Computed values

## As dangling bond backed by one each of Al, Ga and In, with an Br atom added, near the interface of Al2O3 on As-terminated In0.5Ga0.5As(001), 0.8 Å from interface 2 on the In0.5Ga0.5As side, bottom As-terminated In0.5Ga0.5As(001) surface in contact with Al2O3
HISS results
remark: one site in one model; one charge is only metastable; a lower structure may be missing; the passivant doesn't stay bonded at the defect; includes a wider rearrangement of the stack; the defect moves or rebonds away from this site; the same calculation in HSE06 missed its lab check
thermodynamic charge-state transition energy (-1/-2) from the valence band top of In0.5Ga0.5As: 1.09 eV

## PH3 adsorbed on hydroxylated monoclinic ZrO2(-111), with 2.3 terminal OH, 2.3 bridging OH and 2.3 H2O per nm², adsorbed without dissociation, 0.75/nm²
rev-vdW-DF2//r2SCAN+rVV10 results
remark: not checked against measurements
binding energy to the surface (negative if bound): -0.56 eV

## α-cristobalite SiO2(101) with a single-silanol density of 4.9 nm⁻², band of the Si-O stretch of OH bonded to Si (mixed with the bend of OH bonded to Si; motion of the slab's own bonds; the lower in wavenumber of 2 such; one mode per cell) at the reacting site after the step O-H* + Hf(MeCp)2Me(OMe) → O-Hf(MeCp)Me(OMe)* + MeCpH, cell area 1.6 nm²
rev-vdW-DF2 results
remark: such values missed their lab check in r2SCAN+rVV10; the product may have lower forms
harmonic vibrational wavenumber ν̃: 878 cm-1

## bare Nb(110), ordered monolayer of the carboxylic acid C11H5F17O2 (R-COOH → RCOO* + ½ H2, R = 1H,1H,2H,2H-perfluorodecyl), 3.72 molecules per nm², 2 per cell
rev-vdW-DF2 results
remark: this kind of calculation missed its lab check; a carboxylate has bent over, and binds through its carbon too
monolayer height, measured from the uncoated surface's highest atom to the molecules' highest atom with H omitted: 15.6 angstrom

## HF-mediated Si–O bond scission in the SiO2 model cluster SiF3-OSiH3 in water, no additional explicit H2O molecules, 1 mol/L etchant, associative route
PBE0-D3(BJ)/SMD//B3LYP-D4 results
remark: this method missed its lab check
Δ‡G at 25 °C (greatest increase from the reactants or any preceding local minimum): 101.4 kJ/mol
log10 of the Eyring rate constant per bond (s⁻¹) at 25 °C and 1 M etchant: -5.0

## beta-Si3N4 (space group P63/m), Gd on Si's site
r2SCAN with HSE06 band edges results
remark: the carriers may be the host's own; a charge may not be stable; an unsure finite-size correction; the host's gap may be too narrow; this method missed its lab check; 4f levels left out
transition level ε(−/3−) measured from the VBM: 5.71 eV
transition level ε(−/3−) measured down from the CBM: 0.06 eV

## bixbyite-phase Y2O3(111) after hydroxylation, with 3.1 OH/nm² in bridging positions, O atom (in CHO2; bonded to C, and to Y of the surface) of reacted HCOOH (split into CHO2 (on Y) and H (on O)), areal coverage of 0.52 per square nanometer
r2SCAN on r2SCAN+rVV10 geometries results
remark: other products may be lower
Bader charge on O in the ground state: -1.27 e
Bader charge of O with the core hole (hole charge included): -0.72 e
ΔN_Bader of the adsorbate (core-hole state minus ground state, overestimates charge transfer): 0.15

## amorphous In-Ga-Zn oxide (In:Ga:Zn = 10:1:1), O atom (neighbours Ga at 1.88 Å (which has 5 O), Zn at 1.93 Å (4 O), In at 2.13 Å (5 O); 1.88 Å from the defect) at an O vacancy (charge +2; the missing O was bonded to 2 In and 1 Zn; nearest metals Zn at 2.2 Å, In at 2.3 Å, In at 2.9 Å, Ga at 3.0 Å and In at 3.6 Å)
LAK ΔSCF on r2SCAN geometries results
remark: not checked against measurements; a learned potential made the glass; without the cell's charged background, about 0.2 eV higher per unit of positive charge
O 1s XPS binding energy shift vs. the mean over O atoms in the defect-free film: 0.39 eV